Relaxed structures from a DFT study of the ligand transfer F* + SiCl2(CH3)2 → Cl* + SiFCl(CH3)2, which hands Cl to a top Si atom (originally bonded to 3 N and 1 F) on β-Si3N4(0001) with 6.0 F and 6.0 NH per nm²

They can include metastable forms and reference structures, such as a clean host or a free molecule. Learned potentials proposed many of the starting structures, and made any amorphous part.

A slab (C2Cl2F9H33N60Si46), relaxed in r2SCAN+rVV10 with the first 60 atoms held:
152
Lattice="13.1581 0 0 -6.5791 11.3953 0 0 0 27.5" pbc="T T F"
H 10.907 0.976 6
H 6.859 1.361 6
H 1.971 1.461 6
H 4.328 4.775 6
H 0.28 5.159 6
H 8.55 5.26 6
H -2.251 8.573 6
H 6.859 8.958 6
H 1.971 9.058 6
H 4.546 1.866 6.36
H -0.657 2.727 6.36
H 9.269 3.005 6.359
H -2.033 5.664 6.36
H 5.922 6.525 6.36
H 2.689 6.803 6.359
H 4.546 9.463 6.36
H -0.657 10.323 6.36
H -3.89 10.602 6.359
N 8.772 0 7.197
Si 10.487 0.212 7.197
Si 7.731 1.379 7.197
Si 1.52 2.207 7.197
N -0.203 2.392 7.197
N 4.609 2.426 7.197
N 8.752 2.779 7.197
N 2.193 3.798 7.197
Si 3.908 4.011 7.197
Si 1.152 5.177 7.197
Si 8.099 6.006 7.197
N -1.97 6.225 7.197
N 6.376 6.191 7.197
N 2.173 6.577 7.197
N -4.386 7.597 7.197
Si -2.672 7.809 7.197
Si 7.731 8.975 7.197
Si 1.52 9.804 7.197
N -0.203 9.989 7.197
N 4.609 10.023 7.197
N -4.406 10.375 7.197
N 4.386 0 8.649
N 10.985 1.02 8.649
N 1.97 1.372 8.649
N 6.783 1.406 8.649
Si 5.059 1.591 8.649
Si -1.152 2.42 8.649
Si 9.251 3.586 8.649
N -2.193 3.799 8.649
N 4.406 4.818 8.649
N 0.203 5.205 8.649
N 8.549 5.171 8.649
Si -1.52 5.389 8.649
Si 5.427 6.218 8.649
Si 2.672 7.384 8.649
N 4.386 7.597 8.649
N -2.173 8.617 8.649
N 1.97 8.969 8.649
N 6.782 9.003 8.649
Si 5.059 9.188 8.649
Si -1.152 10.017 8.649
Si -3.908 11.183 8.649
N 8.772 0.001 10.105
Si 10.489 0.202 10.09
Si 7.739 1.387 10.093
Si 1.508 2.211 10.092
N -0.219 2.388 10.104
N 4.622 2.415 10.105
N 8.756 2.795 10.105
N 2.193 3.798 10.104
Si 3.909 4 10.092
Si 1.159 5.184 10.092
Si 8.089 6.008 10.093
N -1.958 6.214 10.105
N 6.361 6.184 10.103
N 2.176 6.592 10.103
N -4.386 7.596 10.103
Si -2.669 7.798 10.093
Si 7.74 8.982 10.091
Si 1.509 9.809 10.092
N -0.219 9.986 10.105
N 4.619 10.012 10.102
N -4.402 10.391 10.104
N 10.956 1.025 11.535
N 1.986 1.398 11.539
N 6.795 1.375 11.54
N 4.37 4.825 11.536
N 0.215 5.174 11.538
N 8.572 5.196 11.538
N -2.209 8.624 11.537
N 1.994 8.996 11.535
N 6.794 8.97 11.534
Si 5.078 1.589 11.572
Si -1.162 2.408 11.572
Si 9.245 3.603 11.574
Si -1.502 5.388 11.573
Si 5.415 6.203 11.567
Si 2.666 7.402 11.566
Si 5.078 9.18 11.563
Si -1.164 10.003 11.571
Si -3.916 11.2 11.572
N 4.385 0.001 11.674
N -2.192 3.799 11.67
N 4.386 7.595 11.663
N 4.613 2.5 12.946
N 6.433 6.158 12.941
N -1.968 6.296 12.949
N 2.116 6.546 12.942
N -0.142 9.949 12.945
N 4.607 10.084 12.937
N -4.473 10.342 12.946
Si 10.464 0.217 12.969
Si 7.732 1.356 12.984
Si 1.541 2.223 12.983
N -0.147 2.366 12.954
N 8.701 2.742 12.951
Si 3.886 4.028 12.981
Si 1.153 5.156 12.981
Si 8.119 6.018 12.981
Si -2.695 7.824 12.983
Si 7.726 8.947 12.98
Si 1.543 9.813 12.98
N 2.193 3.801 13.135
N 8.77 7.597 13.132
N 2.193 11.394 13.135
H 4.641 1.977 13.813
H -0.604 2.706 13.794
H 9.163 3.014 13.813
H -1.936 5.772 13.817
H 5.965 6.38 13.81
H 2.551 6.834 13.81
H 4.629 9.558 13.802
H -0.61 10.177 13.813
H -4.025 10.62 13.811
F 10.941 1.026 14.257
F 6.775 1.329 14.26
F 2.049 1.401 14.254
F 4.347 4.87 14.255
F 0.205 5.144 14.259
F 8.595 5.202 14.259
F -2.237 8.672 14.253
F 6.767 8.932 14.255
F 2.044 8.997 14.256
H -0.308 0.982 15.813
Cl 10.863 3.772 15.815
H 9.672 0.683 16.389
H 0.553 2.276 16.666
C -0.23 1.522 16.758
Si 11.32 2.303 17.213
C 9.87 1.168 17.346
H 0.072 0.816 17.536
H 8.98 1.722 17.647
H 10.062 0.398 18.096
Cl -1.601 3.277 19.011

A slab (C2Cl2F9H33N60Si46), relaxed in r2SCAN+rVV10 with the first 60 atoms held:
152
Lattice="13.1581 0 0 -6.5791 11.3953 0 0 0 27.5" pbc="T T F"
H 10.907 0.976 6
H 6.859 1.361 6
H 1.971 1.461 6
H 4.328 4.775 6
H 0.28 5.159 6
H 8.55 5.26 6
H -2.251 8.573 6
H 6.859 8.958 6
H 1.971 9.058 6
H 4.546 1.866 6.36
H -0.657 2.727 6.36
H 9.269 3.005 6.359
H -2.033 5.664 6.36
H 5.922 6.525 6.36
H 2.689 6.803 6.359
H 4.546 9.463 6.36
H -0.657 10.323 6.36
H -3.89 10.602 6.359
N 8.772 0 7.197
Si 10.487 0.212 7.197
Si 7.731 1.379 7.197
Si 1.52 2.207 7.197
N -0.203 2.392 7.197
N 4.609 2.426 7.197
N 8.752 2.779 7.197
N 2.193 3.798 7.197
Si 3.908 4.011 7.197
Si 1.152 5.177 7.197
Si 8.099 6.006 7.197
N -1.97 6.225 7.197
N 6.376 6.191 7.197
N 2.173 6.577 7.197
N -4.386 7.597 7.197
Si -2.672 7.809 7.197
Si 7.731 8.975 7.197
Si 1.52 9.804 7.197
N -0.203 9.989 7.197
N 4.609 10.023 7.197
N -4.406 10.375 7.197
N 4.386 0 8.649
N 10.985 1.02 8.649
N 1.97 1.372 8.649
N 6.783 1.406 8.649
Si 5.059 1.591 8.649
Si -1.152 2.42 8.649
Si 9.251 3.586 8.649
N -2.193 3.799 8.649
N 4.406 4.818 8.649
N 0.203 5.205 8.649
N 8.549 5.171 8.649
Si -1.52 5.389 8.649
Si 5.427 6.218 8.649
Si 2.672 7.384 8.649
N 4.386 7.597 8.649
N -2.173 8.617 8.649
N 1.97 8.969 8.649
N 6.782 9.003 8.649
Si 5.059 9.188 8.649
Si -1.152 10.017 8.649
Si -3.908 11.183 8.649
N 8.771 0.001 10.104
Si 10.488 0.201 10.092
Si 7.737 1.385 10.093
Si 1.511 2.211 10.091
N -0.218 2.387 10.102
N 4.622 2.416 10.106
N 8.754 2.794 10.103
N 2.194 3.798 10.103
Si 3.911 4 10.092
Si 1.161 5.184 10.091
Si 8.089 6.01 10.092
N -1.96 6.214 10.102
N 6.361 6.186 10.104
N 2.177 6.593 10.104
N -4.386 7.598 10.104
Si -2.669 7.8 10.092
Si 7.739 8.984 10.093
Si 1.509 9.808 10.092
N -0.219 9.986 10.104
N 4.62 10.012 10.105
N -4.402 10.392 10.105
N 10.951 1.026 11.536
N 1.992 1.398 11.537
N 6.793 1.374 11.539
N 4.371 4.826 11.534
N 0.214 5.17 11.534
N 8.574 5.198 11.535
N -2.204 8.623 11.537
N 1.992 8.996 11.537
N 6.795 8.973 11.539
Si 5.076 1.592 11.576
Si -1.165 2.406 11.565
Si 9.243 3.603 11.567
Si -1.503 5.382 11.564
Si 5.417 6.204 11.57
Si 2.664 7.402 11.571
Si 5.078 9.186 11.571
Si -1.162 10.005 11.572
Si -3.913 11.199 11.573
N 4.387 0.002 11.673
N 10.964 3.796 11.664
N 4.386 7.597 11.674
N -0.146 2.362 12.94
N 8.692 2.746 12.943
N 6.441 6.154 12.942
N -1.971 6.286 12.938
N 2.104 6.546 12.945
N -0.142 9.958 12.948
N 4.613 10.097 12.946
Si 10.465 0.23 12.981
Si 7.729 1.355 12.983
Si 1.54 2.224 12.977
N 4.61 2.502 12.953
Si 3.886 4.031 12.982
Si 1.147 5.15 12.979
Si 8.127 6.018 12.979
Si -2.688 7.817 12.977
Si 7.733 8.951 12.983
Si 1.544 9.818 12.982
N -4.461 10.341 12.951
N 8.773 0.002 13.135
N 2.193 3.801 13.134
N -4.382 7.597 13.133
H 4.625 1.977 13.821
H -0.612 2.614 13.802
H 9.12 3.042 13.811
H -1.927 5.771 13.808
H 5.973 6.388 13.809
H 2.552 6.823 13.809
H 4.636 9.571 13.811
H -0.602 10.238 13.807
H -3.987 10.603 13.809
F 4.34 4.911 14.232
F 10.93 1.069 14.257
F 6.779 1.342 14.262
F 2.009 1.401 14.259
F 0.187 5.125 14.254
F 8.622 5.198 14.255
F -2.208 8.626 14.259
F 6.775 8.927 14.259
F 2.047 8.998 14.255
Cl -2.344 11.094 15.887
H 1.226 1.023 16.562
Cl 3.965 2.936 16.597
Si 3.561 1.048 17.304
C 1.74 0.833 17.503
H -5.066 11.209 17.822
H 1.358 1.525 18.256
H 5.607 0.884 18.651
C 4.54 0.768 18.845
H -2.212 11.155 19.225
H 4.25 1.484 19.617

A slab (C2Cl2F9H33N60Si46), relaxed in r2SCAN+rVV10 with the first 60 atoms held:
152
Lattice="13.1581 0 0 -6.5791 11.3953 0 0 0 27.5" pbc="T T F"
H 10.907 0.976 6
H 6.859 1.361 6
H 1.971 1.461 6
H 4.328 4.775 6
H 0.28 5.159 6
H 8.55 5.26 6
H -2.251 8.573 6
H 6.859 8.958 6
H 1.971 9.058 6
H 4.546 1.866 6.36
H -0.657 2.727 6.36
H 9.269 3.005 6.359
H -2.033 5.664 6.36
H 5.922 6.525 6.36
H 2.689 6.803 6.359
H 4.546 9.463 6.36
H -0.657 10.323 6.36
H -3.89 10.602 6.359
N 8.772 0 7.197
Si 10.487 0.212 7.197
Si 7.731 1.379 7.197
Si 1.52 2.207 7.197
N -0.203 2.392 7.197
N 4.609 2.426 7.197
N 8.752 2.779 7.197
N 2.193 3.798 7.197
Si 3.908 4.011 7.197
Si 1.152 5.177 7.197
Si 8.099 6.006 7.197
N -1.97 6.225 7.197
N 6.376 6.191 7.197
N 2.173 6.577 7.197
N -4.386 7.597 7.197
Si -2.672 7.809 7.197
Si 7.731 8.975 7.197
Si 1.52 9.804 7.197
N -0.203 9.989 7.197
N 4.609 10.023 7.197
N -4.406 10.375 7.197
N 4.386 0 8.649
N 10.985 1.02 8.649
N 1.97 1.372 8.649
N 6.783 1.406 8.649
Si 5.059 1.591 8.649
Si -1.152 2.42 8.649
Si 9.251 3.586 8.649
N -2.193 3.799 8.649
N 4.406 4.818 8.649
N 0.203 5.205 8.649
N 8.549 5.171 8.649
Si -1.52 5.389 8.649
Si 5.427 6.218 8.649
Si 2.672 7.384 8.649
N 4.386 7.597 8.649
N -2.173 8.617 8.649
N 1.97 8.969 8.649
N 6.782 9.003 8.649
Si 5.059 9.188 8.649
Si -1.152 10.017 8.649
Si -3.908 11.183 8.649
N 8.772 0 10.104
Si 10.488 0.202 10.092
Si 7.738 1.385 10.092
Si 1.511 2.211 10.09
N -0.217 2.388 10.103
N 4.623 2.417 10.105
N 8.755 2.794 10.103
N 2.194 3.799 10.102
Si 3.91 4.001 10.092
Si 1.16 5.184 10.092
Si 8.089 6.009 10.092
N -1.958 6.215 10.104
N 6.361 6.184 10.104
N 2.176 6.593 10.104
N -4.386 7.596 10.103
Si -2.67 7.8 10.092
Si 7.739 8.981 10.091
Si 1.509 9.808 10.092
N -0.219 9.985 10.105
N 4.619 10.012 10.104
N -4.401 10.39 10.106
N 10.95 1.029 11.535
N 1.999 1.4 11.532
N 6.794 1.372 11.537
N 4.368 4.83 11.535
N 0.215 5.171 11.536
N 8.576 5.197 11.534
N -2.21 8.627 11.537
N 1.994 8.995 11.537
N 6.79 8.96 11.531
Si 5.077 1.591 11.573
Si -1.16 2.406 11.57
Si 9.248 3.603 11.567
Si -1.501 5.387 11.569
Si 5.417 6.205 11.57
Si 2.664 7.4 11.571
Si 5.076 9.184 11.569
Si -1.163 10.005 11.572
Si -3.916 11.198 11.575
N 4.385 0.002 11.679
N -2.19 3.798 11.67
N 4.385 7.596 11.673
N -0.137 2.351 12.944
N 4.619 2.508 12.946
N 8.695 2.745 12.941
N 6.438 6.146 12.944
N -1.968 6.297 12.942
N 2.106 6.544 12.947
N -0.141 9.953 12.947
N 4.614 10.098 12.943
N -4.484 10.34 12.945
Si 10.467 0.23 12.98
Si 7.734 1.354 12.976
Si 1.55 2.22 12.975
Si 3.886 4.033 12.983
Si 1.148 5.149 12.981
Si 8.125 6.014 12.98
Si -2.696 7.825 12.98
Si 7.721 8.942 12.979
Si 1.546 9.816 12.981
N 8.774 0.001 13.133
N 2.194 3.8 13.132
N 8.77 7.595 13.131
H 4.67 2 13.821
H -0.602 2.582 13.814
H 9.129 3.034 13.809
H -1.932 5.777 13.81
H 5.974 6.389 13.81
H 2.549 6.827 13.812
H 4.66 9.581 13.813
H -0.606 10.209 13.81
H -4.119 10.662 13.833
F 2.064 1.389 14.233
F 6.749 8.905 14.242
F 10.926 1.071 14.255
F 6.784 1.347 14.257
F 4.344 4.876 14.255
F 0.187 5.126 14.254
F 8.625 5.195 14.254
F -2.23 8.652 14.26
F 2.042 8.999 14.258
H 4.371 0.123 15.069
H -1.622 10.227 16.125
C -1.895 11.284 16.089
H 5.561 0.492 16.326
Cl -4.929 10.575 16.63
Cl 2.874 2.234 17.246
Si 3.307 0.222 17.276
C -2.899 11.122 19.015
H -2.673 10.055 19.066
H 4.54 0.283 19.39
H -3.75 11.325 19.666
